DFT results

When Ca2Cu3Si2 [C2/m] is calculated with r2SCAN, the states at the Fermi level per eV per atom of its element (Ca 3d) is 0.53, the states at the Fermi level per eV per atom of its element (Cu 3d) is 0.097 and the states at the Fermi level per eV per atom of its element (Si 3p) is 0.36.
We ran r2SCAN on V3Sb2 [C2/m] and found that its states at the Fermi level per eV per atom of its element (V 3d) is 0.65, its states at the Fermi level per eV per atom of its element (Sb 5s) is 0.013 and its states at the Fermi level per eV per atom of its element (Sb 5p) is 0.14.
We ran r2SCAN on LaCo2Zn2 [C2/m] and found that its states at the Fermi level per eV per atom of its element (La 5d) is 0.45, its states at the Fermi level per eV per atom of its element (La 4f) is 0.083, its states at the Fermi level per eV per atom of its element (Co 3d) is 0.56 and its states at the Fermi level per eV per atom of its element (Zn 3d) is 0.012.
We ran r2SCAN on ZrRuAl5 [P4/mmm] and found that its states at the Fermi level per eV per atom of its element (Zr 4d) is 0.63, its states at the Fermi level per eV per atom of its element (Ru 4d) is 0.55 and its states at the Fermi level per eV per atom of its element (Al 3p) is 0.19.
We ran r2SCAN on FePd2 [Immm] and found that its states at the Fermi level per eV per atom of its element (Fe 3d) is 0.60 and its states at the Fermi level per eV per atom of its element (Pd 4d) is 0.24.
We ran r2SCAN on Pt3In2Sn [Cmcm] and found that its states at the Fermi level per eV per atom of its element (Pt 5d) is 0.18, its states at the Fermi level per eV per atom of its element (In 5s) is 0.077, its states at the Fermi level per eV per atom of its element (In 5p) is 0.34, its states at the Fermi level per eV per atom of its element (Sn 5s) is 0.069 and its states at the Fermi level per eV per atom of its element (Sn 5p) is 0.43.
We ran r2SCAN on Ag4SeF3 [I4/mmm] and found that its states at the Fermi level per eV per atom of its element (Ag 4d) is 0.43, its states at the Fermi level per eV per atom of its element (Se 4p) is 1.34 and its states at the Fermi level per eV per atom of its element (F 2p) is 0.20.
When MgNi11 [C2/m] is calculated with r2SCAN, the states at the Fermi level per eV per atom of its element (Ni 3d) is 0.94.
When Ag15Al4Sn [P4/mmm] is calculated with r2SCAN, the states at the Fermi level per eV per atom of its element (Ag 4d) is 0.051, the states at the Fermi level per eV per atom of its element (Al 3p) is 0.56, the states at the Fermi level per eV per atom of its element (Sn 5s) is 0.10 and the states at the Fermi level per eV per atom of its element (Sn 5p) is 0.61.
We ran r2SCAN on Nb3WMo4 [P4/mmm] and found that its states at the Fermi level per eV per atom of its element (Nb 4d) is 0.34, its states at the Fermi level per eV per atom of its element (W 5d) is 0.31 and its states at the Fermi level per eV per atom of its element (Mo 4d) is 0.52.
We ran r2SCAN+rVV10 on Cu2SiTe4 [I-42m] and found that its states at the Fermi level per eV per atom of its element (Cu 3d) is 0.35, its states at the Fermi level per eV per atom of its element (Si 3p) is 0.067, its states at the Fermi level per eV per atom of its element (Te 5s) is 0.008 and its states at the Fermi level per eV per atom of its element (Te 5p) is 0.78.
When CaAg11Al [C2/m] is calculated with r2SCAN, the states at the Fermi level per eV per atom of its element (Ca 3d) is 0.37, the states at the Fermi level per eV per atom of its element (Ag 4d) is 0.041 and the states at the Fermi level per eV per atom of its element (Al 3p) is 0.63.
We ran r2SCAN on PrCr2Si2C [P4/mmm] and found that its states at the Fermi level per eV per atom of its element (Pr 5d) is 0.54, its states at the Fermi level per eV per atom of its element (Cr 3d) is 0.71, its states at the Fermi level per eV per atom of its element (Si 3p) is 0.15 and its states at the Fermi level per eV per atom of its element (C 2p) is 0.15.
When La2RuRhP2O2 [P-4m2] is calculated with r2SCAN, the states at the Fermi level per eV per atom of its element (La 5d) is 0.093, the states at the Fermi level per eV per atom of its element (La 4f) is 0.029, the states at the Fermi level per eV per atom of its element (Ru 4d) is 0.26, the states at the Fermi level per eV per atom of its element (Rh 4d) is 0.17, the states at the Fermi level per eV per atom of its element (P 3p) is 0.17 and the states at the Fermi level per eV per atom of its element (O 2p) is 0.019.
When Nd2Co3Ge5 [Ibam] is calculated with r2SCAN, the states at the Fermi level per eV per atom of its element (Nd 5d) is 0.51, the states at the Fermi level per eV per atom of its element (Co 3d) is 0.82, the states at the Fermi level per eV per atom of its element (Ge 4s) is 0.027 and the states at the Fermi level per eV per atom of its element (Ge 4p) is 0.25.
When Cs2CuPdO4 [Amm2] is calculated with r2SCAN+U, the states at the Fermi level per eV per atom of its element (Cu 3d) is 0.12, the states at the Fermi level per eV per atom of its element (Pd 4d) is 2.00 and the states at the Fermi level per eV per atom of its element (O 2p) is 0.76.
When CaPd6Sn4 [P-6m2] is calculated with r2SCAN, the states at the Fermi level per eV per atom of its element (Ca 3d) is 0.32, the states at the Fermi level per eV per atom of its element (Pd 4d) is 0.18, the states at the Fermi level per eV per atom of its element (Sn 5s) is 0.037 and the states at the Fermi level per eV per atom of its element (Sn 5p) is 0.35.
We ran r2SCAN on CrIrPt2 [P4/mmm] and found that its states at the Fermi level per eV per atom of its element (Cr 3d) is 1.23, its states at the Fermi level per eV per atom of its element (Ir 5d) is 1.09 and its states at the Fermi level per eV per atom of its element (Pt 5d) is 0.85.
When Li2AuIn [F-43m] is calculated with r2SCAN, the states at the Fermi level per eV per atom of its element (Au 5d) is 0.087, the states at the Fermi level per eV per atom of its element (In 5s) is 0.060 and the states at the Fermi level per eV per atom of its element (In 5p) is 0.76.
We ran r2SCAN on Mn4Au2CN [P-3m1] and found that its states at the Fermi level per eV per atom of its element (Mn 3d) is 0.36, its states at the Fermi level per eV per atom of its element (Au 5d) is 0.069, its states at the Fermi level per eV per atom of its element (C 2p) is 0.13 and its states at the Fermi level per eV per atom of its element (N 2p) is 0.29.
We ran r2SCAN on ScMnCu4Ga2 [P4/mmm] and found that its states at the Fermi level per eV per atom of its element (Sc 3d) is 0.60, its states at the Fermi level per eV per atom of its element (Mn 3d) is 0.40, its states at the Fermi level per eV per atom of its element (Cu 3d) is 0.081, its states at the Fermi level per eV per atom of its element (Ga 4s) is 0.028 and its states at the Fermi level per eV per atom of its element (Ga 4p) is 0.28.
We ran r2SCAN on La6MgZn2 [Immm] and found that its states at the Fermi level per eV per atom of its element (La 5d) is 1.40, its states at the Fermi level per eV per atom of its element (La 4f) is 0.14 and its states at the Fermi level per eV per atom of its element (Zn 3d) is 0.018.
We ran r2SCAN on Hf2CuAuGa2 [P3m1] and found that its states at the Fermi level per eV per atom of its element (Hf 5d) is 0.49, its states at the Fermi level per eV per atom of its element (Cu 3d) is 0.087, its states at the Fermi level per eV per atom of its element (Au 5d) is 0.076, its states at the Fermi level per eV per atom of its element (Ga 4s) is 0.006 and its states at the Fermi level per eV per atom of its element (Ga 4p) is 0.098.
When SrZn3In [I4mm] is calculated with r2SCAN, the states at the Fermi level per eV per atom of its element (Sr 4d) is 0.69, the states at the Fermi level per eV per atom of its element (Zn 3d) is 0.009, the states at the Fermi level per eV per atom of its element (In 5s) is 0.042 and the states at the Fermi level per eV per atom of its element (In 5p) is 0.66.
We ran r2SCAN on Pt5ZnP [P4/mmm] and found that its states at the Fermi level per eV per atom of its element (Pt 5d) is 0.45, its states at the Fermi level per eV per atom of its element (Zn 3d) is 0.006 and its states at the Fermi level per eV per atom of its element (P 3p) is 0.13.
When Ti9In2Ga [P4/mmm] is calculated with r2SCAN, the states at the Fermi level per eV per atom of its element (Ti 3d) is 0.69, the states at the Fermi level per eV per atom of its element (In 5s) is 0.018, the states at the Fermi level per eV per atom of its element (In 5p) is 0.23, the states at the Fermi level per eV per atom of its element (Ga 4s) is 0.014 and the states at the Fermi level per eV per atom of its element (Ga 4p) is 0.19.
When Ca2Pt2Zn3 [C2/m] is calculated with r2SCAN, the states at the Fermi level per eV per atom of its element (Ca 3d) is 0.42, the states at the Fermi level per eV per atom of its element (Pt 5d) is 0.18 and the states at the Fermi level per eV per atom of its element (Zn 3d) is 0.009.
When Fe2Pd9In [P4/mmm] is calculated with r2SCAN, the states at the Fermi level per eV per atom of its element (Fe 3d) is 0.33, the states at the Fermi level per eV per atom of its element (Pd 4d) is 0.49, the states at the Fermi level per eV per atom of its element (In 5s) is 0.093 and the states at the Fermi level per eV per atom of its element (In 5p) is 0.18.
When ordered Mg0.5Zn0.5Ni2 [F-43m] is calculated with r2SCAN, the states at the Fermi level per eV per atom of its element (Ni 3d) is 1.09 and the states at the Fermi level per eV per atom of its element (Zn 3d) is 0.006.
We ran r2SCAN on Ba2AuAl7 [P4mm] and found that its states at the Fermi level per eV per atom of its element (Ba 5d) is 0.40, its states at the Fermi level per eV per atom of its element (Au 5d) is 0.072 and its states at the Fermi level per eV per atom of its element (Al 3p) is 0.27.
We ran r2SCAN on YCu3Zn2 [Cmmm] and found that its states at the Fermi level per eV per atom of its element (Y 4d) is 1.33, its states at the Fermi level per eV per atom of its element (Cu 3d) is 0.12 and its states at the Fermi level per eV per atom of its element (Zn 3d) is 0.012.
When TaCrGe [Pnma] is calculated with r2SCAN, the states at the Fermi level per eV per atom of its element (Ta 5d) is 0.26, the states at the Fermi level per eV per atom of its element (Cr 3d) is 0.26, the states at the Fermi level per eV per atom of its element (Ge 4s) is 0.005 and the states at the Fermi level per eV per atom of its element (Ge 4p) is 0.035.